Computed values

* C (interstitial) at a grain boundary in NiAl (CsCl prototype, asymmetric Σ75, (3 4̄ 0)/(2 1̄1 10), 52.2°), site at rank 3 of 108 in descending stability according to a machine-learned interatomic potential, solute atoms per area 0.81 nm⁻²: r²SCAN (remark: not checked against measurements; may depend on the cell's size) E(segregated) − E(most stable site in bulk NiAl) -1.94 eV